First-principles data

amorphous InGaO_x (In/Ga = 1/2), O atom (of a hydroxyl; neighbours Ga at 2.08 Å (which has 5 O), Ga at 2.13 Å (5 O), In at 2.20 Å (6 O); H at 1.000 Å; 1.0 Å from the defect) at interstitial H (charge +1; as a hydroxyl; nearest metals In at 2.5 Å, In at 2.5 Å, In at 2.7 Å, Ga at 2.7 Å and Ga at 2.7 Å) by r²SCAN (remark: such values missed their lab check; a learned potential made the glass) -> ¹⁷O NMR quadrupolar coupling parameter C_Q -4.86 MHz, EFG asymmetry parameter η 0.55
H diffusion along the Σ11 (113)[1-10] symmetric tilt grain boundary in bcc Mo by GGA-PBEsol (remark: the same calculation in r2SCAN missed its lab check) -> segregation energy from the energetically most favorable site in bulk molybdenum (negative if exothermic) -1.00 eV
zinc-blende gallium monoarsenide in F-43m, #216, gold-for-gallium substitution (AuGa), charge 0, spin 1, about C3v symmetry, nucleus: As with 3 Ga at 2.42 to 2.43 Å and 1 Au at 2.47 Å, 2.47 Å from the atom with the most spin by HSE (remark: the ground state is unsure; sensitive to the k-mesh) -> Voronoi atomic spin population ρ 0.028 electrons, PAW-sphere s spin population of the atom -0.002 electrons, PAW-sphere p spin population of the atom 0.012 electrons, integrated d spin density inside the atomic PAW sphere 0.003 electrons
amorphous InGaO_x (In/Ga = 2/1), O atom (bonded to 1 In and 2 Ga; 3.50 Å from the defect) at interstitial H (charge +1; as a hydroxyl; nearest metals Ga at 2.4 Å, In at 2.6 Å, Ga at 2.7 Å, In at 2.7 Å and Ga at 2.8 Å) by r²SCAN (remark: not checked against measurements; a learned potential made the glass; without the cell's charged background, about 0.2 eV higher per unit of positive charge; with the core hole its sign may differ) -> O 1s binding energy shift without final-state effects, relative to the O average in the defect-free film 0.02 eV, initial-state ΔBE(O 1s) vs. the same atom without the defect 0.08 eV
an extra C atom in amorphous Mo2C, in one cell, at the highest saddle of the easiest endless path, with nearby atoms C 1.41, Mo 2.02, Mo 2.11, Mo 2.22, Mo 2.32, Mo 2.46 Å away, without zero-point energy by RPBE on rescaled r2SCAN geometries (remark: not checked against measurements; a most stable site has a host atom moved to another place, and a lower one may have been missed; exchange with the host's own atoms wasn't searched, and may be easier; for H in metallic glasses such barriers are mostly above the measured ones; a learned potential made the glass) -> diffusion barrier 2.56 eV
GaN(0001):F (3 F per 4 top Ga), top Ga atom (originally bonded to 3 N and 3 F) carrying 1 NMe2 (the surface has 1 F fewer), 1.40 nm² supercell by r2SCAN+rVV10 (remark: the polar slab has an unscreened field) -> q_Bader(Ga) 1.68 e, net Bader charge of all ligands -0.37 e, outward displacement of the Ga atom 0.01 Å, smallest bond length linking the gallium atom to the surface 1.97 Å, number of surface atoms still bonded to the Ga atom 3
transition state for the gas-phase protolysis reaction Ta(NH2)I4 + NH3 → Ta(NH2)2I3 + HI, singlet PES, step 2/2 by ωB97X-D3(BJ) -> d(H–I) for the bond formed by the reaction 1.78 Å, Mayer bond order of the new H–I bond made by the reaction 0.72
amorphous InGaO_x (In/Ga = 1/5), O atom (bonded to 1 In and 2 Ga at 1.86 to 2.08 Å), defect-free quenched configuration #4 by HSE06 on r2SCAN geometries (remark: such values missed their lab check; a learned potential made the glass) -> ¹⁷O NMR quadrupolar coupling parameter C_Q 5.45 MHz
alpha-aluminum(III) oxide, complex of a missing oxygen atom and a carbon-for-aluminum substitution (VO–CAl), total magnetic moment 0 μB for q = +3 and 1 μB for q = +2, metastable configuration at q = +3 by HISS (remark: one charge is never the lowest (negative U)) -> mass-weighted structural difference ΔQ = (Σ mi ΔR_i²)^½ between charge states +3 and +2 1.82 amu^½ Å, largest single-atom relaxation between charge states +3 and +2 0.27 Å
bare Ge(100) in the p(2×2) buckled-dimer reconstruction, W atom (in F4W; bonded to 4 F, and to 3 Ge of the surface) of the adsorbed product of the step WF5* → WF4* + F* (earlier: WF6 dissociates at its bond to F), surface coverage 0.78 nm⁻² by r2SCAN ΔSCF on r2SCAN+rVV10 geometries (remark: not checked against measurements; the product may have lower forms; less sure for a transition metal in a compound) -> initial-state component of the W 4f7/2 binding energy shift with respect to W coordinated by 6 F atoms in gaseous WF6 -3.15 eV
amorphous GeS2, reaction S-S + H2 → S-H + H-S of one molecule with one S-S bond, at one 2.05 Å bond picked for a low transition state and as typical, with the attacked S bonded to 1 S and 1 Ge, and the leaving S to 1 S and 1 Ge at an angle of 100° to the bond by r2SCAN on r2SCAN+rVV10 geometries (remark: not checked against measurements; a learned potential made the glass; includes a lasting rearrangement of the glass) -> energy of the unreacted molecule adjacent to the bond vs. the isolated molecule and guest-free glass 0.25 eV
H adsorbed on Ru(10-11), 1.5 H atoms per nm², energetically preferred site by rev-vdW-DF2 -> H z-coordinate relative to the top atoms of the clean slab (positive towards vacuum) 0.92 Å, distance between H and the closest Ru atom 1.90 Å, Bader net atomic charge Q(H) -0.23 e
unsupported (-111) nanosheet comprising 3 cationic layers of m-Hf0.5Zr0.5O2 (P21/c), layer-by-layer Hf/Zr alternation, 4 O per surface exchanged for F (2 F per O) in a 44 Å² cell by HSE06 on r2SCAN+rVV10 geometries (remark: this method missed its lab check; the k-mesh can miss a band edge) -> bulk-referenced ionization potential on the side with the higher vacuum level 10.44 eV, ionisation potential from the bulk valence band maximum at the lower-vacuum-level face 10.42 eV
O3 adsorbed on 4H-SiC(000-1) with monolayer H termination of the top C atoms, adsorbed without dissociation, 1.02/nm² by r2SCAN+rVV10 (remark: the gap nearly closes, so it's sensitive to the cell and method) -> Bader charge on the adsorbate (net, positive for electron loss) -0.39 e, adsorbate-induced shift of the vacuum level 1.33 eV, magnitude of the net Hirshfeld spin moment on the adsorbate 0.39 Bohr magnetons
amorphous mixed oxide of indium, gallium and zinc in the atomic proportions 1:3:2, Zn atom (bonded to 4 O at 1.94 to 2.03 Å), defect-free quenched configuration #8 by HSE06 on r2SCAN geometries (remark: such values missed their lab check; a learned potential made the glass) -> ⁶⁷Zn quadrupolar coupling constant C_Q -9.5 MHz
amorphous Al3O3N, reaction Al-N + H2 → Al-H + H-N of one molecule with one Al-N bond, at one 1.92 Å bond picked for a low transition state, with the attacked Al bonded to 1 O and 3 N, and the leaving N to 4 Al at angles of 101°, 106° and 133° to the bond, at the transition state by r2SCAN+rVV10 (remark: a learned potential made the glass; other bonds change too) -> net charge on the attacked Al by Bader partitioning 2.45 e, leaving N Bader charge -2.22 e, net Bader charge on the reacting molecule's attacking H -0.36 e, Bader effective charge of the H atom that undergoes transfer 0.17 e